DFT results

HSE06 run on BaTa₂F₆ (P3̄1m) finished: cell volume per atom = 15.0 Å3/atom
r2SCAN run on CdAlSiN₃ (P2₁), -1.5% biaxial strain in the (100) plane finished: cell volume per atom = 11.1 Å3/atom